{"compound": "(10-10) InSiO3 surface", "space_group": "P-31m", "system": "terminated by 2 O over Si, from the bulk band edges", "method": "HSE06", "electron affinity (EA) [eV]": 3.9}